Li2TiCrSe4 (P2/m) by LAK -> N(E) within ~0.4 eV of E_F 0.335 states/eV per atom, electron spin polarization in an energy window around E_F 97.23 %, largest single-site spin moment (m_max) 3.283 μ_B
Bi2 Pb2 S5, nanosheet, double layer, interlayer rotation 180°, S over a subsurface S site by HSE06 hybrid DFT (remark: doubtful: the run may have ended in a false, metastable or unconverged electronic or spin state) -> E_vac − E_CBM 5.20 eV